Simulation summary

interstitial H in amorphous Ga2O3, charge 0, as a hydroxyl whose O is bonded to Ga at 1.89 Å, Ga at 2.11 Å, with the next O 2.61 Å from H by r2SCAN meta-GGA (remark: a learned potential made the glass) => O-H bond length 0.978 Å, Bader charge of H 0.56 e
O vacancy with added H near the amorphous HfO2/amorphous Al2O3 interface, within non-crystalline Al2O3, 0.1 Å from interface no. 1 by r2SCAN meta-GGA (remark: one site in one model; the passivant doesn't stay bonded at the defect; its depth differs with its charge; this method missed its lab check) => O–H interatomic distance, q = +3 0.983 Å, harmonic O-H stretch wavenumber, charge state +3 3327 cm^-1, anharmonic O-H stretch vibration wavenumber, q = +3 3037 cm^-1, harmonic O–D stretching frequency, charge state +3 2422 cm^-1, anharmonic stretch wavenumber of the O-D bond, charge +3 2269 cm^-1
Ti_Zn with added H near the a-HfO2/a-InGaZn4O7 interface, within non-crystalline InGaZn4O7, 2.0 Å from interface no. 1 by r2SCAN meta-GGA (remark: one site in one model; this method missed its lab check) => O–H interatomic distance, q = +3 1.000 Å, harmonic O-H stretch wavenumber, charge state +3 3004 cm^-1, anharmonic O-H stretch vibration wavenumber, q = +3 2581 cm^-1, harmonic O–D stretching frequency, charge state +3 2187 cm^-1, anharmonic stretch wavenumber of the O-D bond, charge +3 1970 cm^-1
O vacancy with added H near the amorphous Al2O3/amorphous InGaZnO4 interface, within non-crystalline InGaZnO4, 2.4 Å from interface no. 1 by r2SCAN meta-GGA (remark: one site in one model; the passivant doesn't stay bonded at the defect; this method missed its lab check) => O–H interatomic distance, q = +3 1.007 Å, harmonic O-H stretch wavenumber, charge state +3 2899 cm^-1, harmonic O–D stretching frequency, charge state +3 2111 cm^-1
a Ga vacancy with added 3 H near the interface of amorphous Al2O3 on amorphous InGa3Zn2O8, 2.2 Å into the amorphous InGa3Zn2O8 from interface 1 by r2SCAN meta-GGA (remark: one site in one model; this method missed its lab check) => O–H interatomic distance, q = 0 0.965 Å, harmonic O-H stretch wavenumber, charge state 0 3762 cm^-1, anharmonic O-H stretch vibration wavenumber, q = 0 3585 cm^-1, harmonic O–D stretching frequency, charge state 0 2739 cm^-1, anharmonic stretch wavenumber of the O-D bond, charge 0 2644 cm^-1
complex of one oxygen vacancy and added NH near the boundary between an amorphous SiO2 film and the underlying amorphous InGaZnO4 (atomistic model 2), within non-crystalline InGaZnO4, 3.2 Å from interface no. 1 by r2SCAN meta-GGA (remark: one site in one model; the passivant doesn't stay bonded at the defect; this method missed its lab check) => O–H interatomic distance, q = 0 1.018 Å, harmonic O-H stretch wavenumber, charge state 0 2642 cm^-1, harmonic O–D stretching frequency, charge state 0 1923 cm^-1, anharmonic stretch wavenumber of the O-D bond, charge 0 1603 cm^-1
W_In-H complex near the amorphous Al2O3/bixbyite In2O3(001) interface, at a depth of 0.9 Å from interface 1 in bixbyite In2O3 by r2SCAN meta-GGA (remark: one site in one model; the passivant doesn't stay bonded at the defect; its depth differs with its charge; this method missed its lab check) => O–H interatomic distance, q = +4 0.974 Å, harmonic O-H stretch wavenumber, charge state +4 3569 cm^-1, anharmonic O-H stretch vibration wavenumber, q = +4 3352 cm^-1, harmonic O–D stretching frequency, charge state +4 2599 cm^-1, anharmonic stretch wavenumber of the O-D bond, charge +4 2483 cm^-1
gaseous Hacac⁻, doublet, anion of: acetylacetone (enol) by ωB97X-D3(BJ) (remark: more diffuse functions might bind the anion more; the ion is at best metastable) => O–H bond length 1.019 Å
O vacancy with 2 added H atoms near the amorphous HfO2/amorphous InGaZnO4 interface, within non-crystalline InGaZnO4, 2.4 Å from interface no. 1 by r2SCAN meta-GGA (remark: one site in one model; the passivant doesn't stay bonded at the defect; this method missed its lab check) => O–H interatomic distance, q = +4 0.990 Å, harmonic O-H stretch wavenumber, charge state +4 3282 cm^-1, anharmonic O-H stretch vibration wavenumber, q = +4 2983 cm^-1, harmonic O–D stretching frequency, charge state +4 2389 cm^-1, anharmonic stretch wavenumber of the O-D bond, charge +4 2233 cm^-1
an O vacancy with added H near the interface of amorphous HfO2 on amorphous In3GaZn2O8, 0.8 Å into the amorphous HfO2 from interface 1 by r2SCAN meta-GGA (remark: one site in one model; the passivant doesn't stay bonded at the defect; the defect moves or rebonds away from this site; this method missed its lab check) => O–H interatomic distance, q = +3 0.982 Å, harmonic O-H stretch wavenumber, charge state +3 3443 cm^-1, anharmonic O-H stretch vibration wavenumber, q = +3 3200 cm^-1, harmonic O–D stretching frequency, charge state +3 2507 cm^-1, anharmonic stretch wavenumber of the O-D bond, charge +3 2379 cm^-1
Si dangling bond (backed by two O and one Si) with added OH near the interface of SiO2 on Si0.75Ge0.25(110) strained to Si, within non-crystalline SiO2, 1.4 Å from interface no. 1 by r2SCAN meta-GGA (remark: one site in one model; this method missed its lab check) => O–H interatomic distance, q = 0 0.967 Å, harmonic O-H stretch wavenumber, charge state 0 3721 cm^-1, anharmonic O-H stretch vibration wavenumber, q = 0 3535 cm^-1, harmonic O–D stretching frequency, charge state 0 2709 cm^-1, anharmonic stretch wavenumber of the O-D bond, charge 0 2610 cm^-1